Simulation summary

LAK on r2SCAN geometries predicts that Sb_Ti-doped TiO₂ anatase (I41/amd) at 3.12% Ti-site occupancy (9.1×10^20 cm^-3) (neutral dopants in a periodic supercell, undoped r2SCAN lattice parameters, without SOC) (remark: not checked against measurements) has a Fermi energy measured from the bottom of the conduction band in the dopant-free host with as many added electrons and a uniform neutralizing background of 0.308 eV.
LAK on r2SCAN geometries predicts that selenium-doped cubic BN (space group F-43m), 6.25% N-site substitution, 5.3×10²¹ cm⁻³ (neutral dopants in a periodic supercell, undoped r2SCAN lattice parameters, without SOC) (remark: not checked against measurements) has a Fermi energy measured from the bottom of the conduction band in the dopant-free host with as many added electrons and a uniform neutralizing background of 1.112 eV.
TASK on r2SCAN geometries gives the P-4m2 phase of GaAlAs₂ with silicon substituted for 3.12% of its gallium atoms (3.4×10²⁰ dopants per cm³) (neutral dopants arranged periodically in an ordered alloy, fixed undoped r2SCAN cell, without spin-orbit interaction) (remark: not checked against measurements; the band is ill-defined at some k-points; the sampled k-points may miss some valleys) a Fermi energy EF above the conduction-band minimum (CBM) of 0.344 eV.
HSE06 on r2SCAN geometries gives germanium-doped cubic BN (space group F-43m), 3.12% B-site substitution, 2.7×10²¹ cm⁻³ (neutral dopants in a periodic supercell, undoped r2SCAN lattice parameters, without SOC) (remark: not checked against measurements) a Fermi energy EF above the conduction-band minimum (CBM) of 0.781 eV.
LAK on r2SCAN geometries predicts that GaSb (F-43m) at a substitutional Si doping level of 2.7×10²⁰ cm⁻³ (Ga-site dopant fraction x = 1.56%) (neutral dopant repeated periodically, cell clamped at the dopant-free r2SCAN+rVV10 lattice, SO coupling ignored) (remark: not checked against measurements; the sampled k-points may miss some valleys) has a Fermi energy EF above the conduction-band minimum (CBM) of 0.415 eV.
LAK on r2SCAN geometries predicts that In2O3 (Ia-3) with Te on 3.12% of the In sites (9.5×10²⁰ cm⁻³) (periodic array of neutral dopants, site beside 6 O, at the undoped r2SCAN lattice, site symmetry 3, no spin-orbit coupling) (remark: not checked against measurements; another form is close in energy, and other methods may prefer it) has an εF − εc for rigid undoped-host bands at matched electron concentration of 1.172 eV and a Fermi-level DOS of the undoped crystal in the rigid-band approximation (RBA) at the same electron density n of 1.6e+21 per eV per cm³.
DFT (r2SCAN) predicts that heavily selenium-doped GaAlAs₂ (P-4m2) with 6.25% arsenic-site substitution (1.4×10²¹ cm⁻³) (neutral dopants arranged periodically in an ordered alloy, fixed undoped r2SCAN cell, without spin-orbit interaction) (remark: not checked against measurements) has an εF − εc for rigid undoped-host bands at matched electron concentration of 0.552 eV and a Fermi-level DOS of the undoped crystal in the rigid-band approximation (RBA) at the same electron density n of 7.2e+21 per eV per cm³.
DFT (r2SCAN) predicts that InSb (F-43m) at a substitutional S doping level of 2.3×10²⁰ cm⁻³ (Sb-site dopant fraction x = 1.56%) (neutral dopant repeated periodically, cell clamped at the dopant-free r2SCAN+rVV10 lattice, SO coupling ignored) (remark: not checked against measurements; the sampled k-points may miss some valleys) has a Fermi energy measured from the bottom of the conduction band in the dopant-free host with as many added electrons and a uniform neutralizing background of 0.841 eV.
HSE06 on r2SCAN geometries gives BP (F-43m) at 3.12% Se occupancy of the P site (1.3×10²¹ Se atoms per cm³) (neutral dopants in a periodic supercell, undoped r2SCAN lattice parameters, without SOC) (remark: not checked against measurements) a Fermi energy measured from the bottom of the conduction band in the dopant-free host with as many added electrons and a uniform neutralizing background of 0.312 eV.
LAK on r2SCAN geometries predicts that InSb (F-43m) with Si on 6.25% of the In sites (9.0×10²⁰ cm⁻³) (periodic array of neutral dopants, at the undoped r2SCAN+rVV10 lattice, no spin-orbit coupling) (remark: not checked against measurements; the sampled k-points may miss some valleys) has a Fermi energy measured from the bottom of the conduction band in the dopant-free host with as many added electrons and a uniform neutralizing background of 0.996 eV.
LAK on r2SCAN geometries predicts that α-Ga2O3 (R-3c) with Zr on 1.56% of the Ga sites (6.5×10²⁰ cm⁻³) (periodic array of neutral dopants, at the undoped r2SCAN lattice, no spin-orbit coupling) (remark: not checked against measurements) has an εF − εc for rigid undoped-host bands at matched electron concentration of 0.864 eV and a Fermi-level DOS of the undoped crystal in the rigid-band approximation (RBA) at the same electron density n of 1.3e+21 per eV per cm³.
LAK on r2SCAN geometries predicts that oxygen-doped cubic BN (space group F-43m), 6.25% N-site substitution, 5.3×10²¹ cm⁻³ (neutral dopants in a periodic supercell, undoped r2SCAN lattice parameters, without SOC) (remark: not checked against measurements) has a Fermi energy measured from the bottom of the conduction band in the dopant-free host with as many added electrons and a uniform neutralizing background of 1.112 eV.
DFT (r2SCAN) gives ZnO (P63mc) with V on 2.78% of the Zn sites (1.2×10²¹ cm⁻³) (periodic array of neutral dopants, at the undoped r2SCAN lattice, no spin-orbit coupling) (remark: not checked against measurements) a Fermi energy measured from the bottom of the conduction band in the dopant-free host with as many added electrons and a uniform neutralizing background of 1.222 eV.
LAK on r2SCAN geometries gives tin-doped cubic BN (space group F-43m), 1.56% B-site substitution, 1.3×10²¹ cm⁻³ (neutral dopants in a periodic supercell, undoped r2SCAN lattice parameters, without SOC) (remark: not checked against measurements) a Fermi energy measured from the bottom of the conduction band in the dopant-free host with as many added electrons and a uniform neutralizing background of 0.468 eV.
LAK on r2SCAN geometries predicts that MgZnO₂:Ga (Pmc2₁, No. 26) with Ga substituting for 3.12% of the Zn (6.6×10²⁰ cm⁻³) (neutral dopants arranged periodically in an ordered alloy, fixed undoped r2SCAN cell, without spin-orbit interaction) (remark: not checked against measurements) has a Fermi energy measured from the bottom of the conduction band in the dopant-free host with as many added electrons and a uniform neutralizing background of 0.741 eV.
LAK on r2SCAN geometries predicts that MgZnO₂:Cl (space group Pmc2₁) with Cl substituting 3.12% of O, [Cl_O] = 1.3×10²¹ cm⁻³ (ordered alloy, periodic array of neutral dopants, site beside 2 Mg and 2 Zn, at the undoped r2SCAN lattice, site symmetry m, no spin-orbit coupling) (remark: not checked against measurements; another form is close in energy, and other methods may prefer it) has a Fermi energy EF above the conduction-band minimum (CBM) of 1.060 eV.